DFT results

formula & space group & theory & lowest zone-center optical phonon frequency (negative if imaginary) [cm^-1] \\
\hline
ordered In0.5Ga0.5S0.5Te0.5 & Ima2 & PET-OMat-S (machine-learned potential) & -47.10 \\